Computed values

| Crystal | Symmetry | Case | Method | Remark | Result |
|---|---|---|---|---|---|
| Ag3Al5 | P4/mmm | - | EAM (force field) | - | modulus of rigidity (Hill average) 28.24 GPa; VRH Young's modulus 76.56 GPa; second-order elastic constant C11 127.8 GPa; second-order elastic constant C12 58.53 GPa; second-order elastic constant C13 75.87 GPa; second-order elastic constant C33 119.4 GPa |
| Ba6Mg5Ag | Cmmm | - | HSE | - | computed E_gap 0.00 eV |
| Cs2SeTeS | Cc | - | GGA-PBEsol | - | mean atomic volume 38.2 Å³/atom |
| Ca3MgIn4(110) surface | P4/mmm | 10.5 Å thick | GGA-PBEsol | doubtful: the cells may differ in a second way, such as a distortion that only some of them made, so their differences needn't come from the stated change | work function 3.24 eV |
| MoCr4 | I4/m | neutral Cr vacancy, 25-atom cell | HSE | doubtful: the average over energy may be far from the value at the Fermi level itself, and can even change the other way | DOS within ~0.4 eV of EF 0.521 states/eV per atom |
| CsMnTe2 | P-1 | neutral Li interstitial, 32-atom simulation cell | GGA-PBEsol | doubtful | total spin moment ms of the cell 0.272 μ_B; maximum local spin moment 3.585 μ_B |
| LaPtGeN | P4/nmm | - | GGA-PBEsol | - | mean atomic volume 17.2 Å³/atom |
| NbSnS2Se2 | P-1 | - | PBEsol+DMFT | - | largest long-lived d-shell local moment in the paramagnetic state 0.213 μ_B; max. d-shell μ_inst 1.681 μ_B; quasiparticle mass renormalization 1.141 |
| FeCo5Ni12 | Cmmm | - | HSE12 | - | computed E_gap 0.00 eV |
| Zr5Ga3 | P6_3/mcm | Al on the Ga site, doped with 16.7% aluminum | HSE | - | DOS within ~0.4 eV of EF 0.656 states/eV per atom |
| WRu5Si4 | P4/mmm | - | BEEF-vdW | - | formation energy -0.52 eV/atom |
| Ga2Al3(10-11) surface | R-3m | 10.0 Å thick | PET-OMat-S (machine-learned potential) | - | γ_surf 0.61 J/m2 |